the aqueous cleavage of the Sb-O bond of Sb(OH)2-OSb(OH)2 (a cluster model of the native oxide of a III-V compound of Sb) by water (3 further explicit waters, in pure water, associative path) was studied in ωB97M-V/SMD//B3LYP-D4 (remark: this method missed its lab check), where its gas-phase electronic part of the Gibbs energy barrier at 25 °C equals 16.9 kJ/mol, its continuum solvation part of the Gibbs energy barrier at 25 °C equals 14.5 kJ/mol, its zero-point part of the Gibbs energy barrier at 25 °C equals -3.7 kJ/mol, its thermal enthalpy part of the Gibbs energy barrier at 25 °C equals -4.2 kJ/mol and its entropic (-TΔS) part of the Gibbs energy barrier at 25 °C equals 54.9 kJ/mol.